Calculated properties

At the PET-OMAD-S (machine-learned potential) level, BiSc2GaN4 (bismuth scandium gallium nitride) [C2/m] shows a GH of 87.34 GPa, a Young's modulus (Voigt–Reuss–Hill average) of 223.1 GPa, a Voigt-Reuss-Hill Poisson ratio ν_VRH of 0.277, a polycrystalline longitudinal sound velocity of 6.250 km/s, a transverse elastic wave velocity in the polycrystal of 3.471 km/s and a Debye temperature from elastic constants of 500.5 K.
At the MACE-MPA-0 (machine-learned potential) level, TiSiO4 [P21] shows a GH of 19.89 GPa, a Young's modulus (Voigt–Reuss–Hill average) of 39.80 GPa, a Voigt-Reuss-Hill Poisson ratio ν_VRH of 0.001, a polycrystalline longitudinal sound velocity of 4.303 km/s, a transverse elastic wave velocity in the polycrystal of 3.042 km/s and a Debye temperature from elastic constants of 374.5 K.
At the SevenNet-0 (machine-learned potential) level, Fe2CoNiB2 [Cm] shows a GH of 86.51 GPa and a Young's modulus (Voigt–Reuss–Hill average) of 226.9 GPa.
According to SevenNet-l3i5 (machine-learned potential), ordered Sc0.5Al0.5N [P3m1] has a GH of 60.88 GPa, a Young's modulus (Voigt–Reuss–Hill average) of 161.3 GPa, a C11 of 260.1 GPa, a C12 of 114.9 GPa, a C13 of 113.1 GPa and a C33 of 195.2 GPa.